With PBE, we obtain for neutral antisite arsenic on the indium sublattice in AlIn3SbAs3 [R3m, #160] (32-atom cell) a calculated widest gap near the Fermi level of 0.365 eV and a calculated gap between filled and empty levels of 0.365 eV.